First-principles data

CrSiS3 (P-31m, trigonal) was studied in r2SCAN+rVV10, where its theoretical band gap equals 1.54 eV.

Within G0W0 with spin-orbit coupling, BAsO3 (Cc, monoclinic) is found to have a theoretical band gap of 7.47 eV.